Computed values

amorphous SiO2 with 4.1 OH per nm², reaction O-[C4H12NSi]* + Ti(NMe2)4 → O-Ti(NMe2)3* + [C4H12NSi]NMe2 (Ti(NMe2)4 = tetrakis(dimethylamido)titanium) at a full inhibitor layer of bis(dimethylamino)dimethylsilane (bound by SiMe2(NMe2)2 + H* → SiC4H12N* + C2H7N; 2.1 per nm²), less one molecule per cell,, 1.45 nm² cell by r²SCAN+rVV10 (remark: an unconfirmed saddle; one patch of a glass that a learned potential made; the reference layer relaxed to a lower form; the slab has a lower form) -> Bader charge of the reacting O atom at the transition state -1.68 e, Bader charge of the reacting Si atom at the transition state 3.08 e, Bader charge of the reacting Ti atom at the transition state 2.05 e, Bader charge of the reacting N atom at the transition state -1.24 e